| formula | symmetry | case | method | remark | ¹¹⁵In isotropic hyperfine constant [MHz] | ¹¹⁵In dipolar hyperfine coupling T (A∥ = A_iso + 2T) [MHz] |
|---|---|---|---|---|---|---|
| bixbyite indium sesquioxide | #206 | Ga_In-V_In associate, charge 0, spin 1/2, on the In site with 6 O at a mean 2.19 Å and the In site with 6 O at a mean 2.19 Å, about C1 symmetry, nucleus: In with 6 O at 2.13 to 2.45 Å, 2.45 Å from the atom with the most spin | PBEsol on HSE06 geometries | the isotropic part lacks core polarization | -35.7 | 0.72 |
| IGZO (InGaZnO₄) | #10 | point defect Mn_Ga, Ga and Zn ordered in rows, charge 0, spin 2, about Cs symmetry, nucleus: In with 6 O at 2.15 to 2.27 Å, 3.66 Å from the atom with the most spin | PBEsol on HSE06 geometries | the isotropic part lacks core polarization | 13.9 | 0.85 |